DFT results

- TmNi₄In (space group F4̄3m, no. 216): r2SCAN density 10.33 g/cm³, energy above competing phases -43 meV/atom, states at Fermi level 0.74 per eV per atom
- Pt4B3 (space group C2/c): r2SCAN density 15.31 g/cm³, energy above competing phases 63 meV/atom, cohesive energy 6.08 eV/atom, states at Fermi level 0.25 per eV per atom
- LiMg₄Sc(PO₄)₄ (space group P1̄, no. 2): r2SCAN density 2.70 g/cm³, energy above competing phases 45 meV/atom, cohesive energy 5.61 eV/atom
- cubic perovskite BaNbO3 (space group Pm-3m): r²SCAN+rVV10 density 6.76 g/cm³, energy above competing phases -25 meV/atom, cohesive energy 6.70 eV/atom, states at Fermi level 0.25 per eV per atom
- BiPd₂SbS₂ (space group P2₁, no. 4): r²SCAN+rVV10 density 8.20 g/cm³, energy above competing phases 23 meV/atom, cohesive energy 3.83 eV/atom, states at Fermi level 0.36 per eV per atom
- Li₄Mn₂Si₃O₁₀ (space group C2/c, no. 15): r²SCAN+U density 3.02 g/cm³, energy above competing phases 18 meV/atom
- SrIr₂Ga₃ (space group Cmcm, no. 63): r2SCAN density 10.04 g/cm³, energy above competing phases -11 meV/atom, cohesive energy 4.74 eV/atom, states at Fermi level 0.35 per eV per atom
- MgMnF5 (space group C2/c): r²SCAN+rVV10 density 3.47 g/cm³, energy above competing phases 101 meV/atom, cohesive energy 4.58 eV/atom
- ZrFe₂Si₂ (space group Pbcm, no. 57), without spin polarization: r2SCAN density 6.63 g/cm³, cohesive energy 5.31 eV/atom, states at Fermi level 0.425 per eV per atom
- Hf₃InN (space group Pm3̄m, no. 221): r2SCAN density 12.50 g/cm³, energy above competing phases 165 meV/atom, cohesive energy 6.05 eV/atom, states at Fermi level 0.57 per eV per atom
- Zr₃WN₆ (space group Cmc2₁, no. 36): r2SCAN density 7.19 g/cm³, energy above competing phases -11 meV/atom, cohesive energy 6.79 eV/atom
- BiCd₂VO₆ (space group Cmc2₁, no. 36): r2SCAN density 6.87 g/cm³, energy above competing phases -5 meV/atom, cohesive energy 4.42 eV/atom
- TbAg₈Al₄ (space group I4/mmm, no. 139): r2SCAN density 8.22 g/cm³, energy above competing phases -10 meV/atom, states at Fermi level 0.32 per eV per atom
- magnesioferrite (magnesium ferrite): r²SCAN+U density 4.38 g/cm³, energy above competing phases 44 meV/atom [measured: density = 4.51 g/cm³ (spinel)]
- La₂CrN₃ (space group Immm, no. 71): r²SCAN+rVV10 density 6.79 g/cm³, energy above competing phases 44 meV/atom, cohesive energy 5.75 eV/atom, states at Fermi level 0.24 per eV per atom
- CaRuBi (space group P4/nmm): r2SCAN density 8.01 g/cm³, energy above competing phases 296 meV/atom, cohesive energy 3.88 eV/atom, states at Fermi level 0.83 per eV per atom